DFT results

## Ar at the Σ7 (321)[-111] symmetric tilt grain boundary in bcc Mo, one solute atom per 0.93 nm²
RPBE results
remark: only its sign in r2SCAN was checked against measurements
Rice-Wang change in work of separation per solute atom, solute at its most stable site on either fracture surface (negative if embrittling): -6.40 eV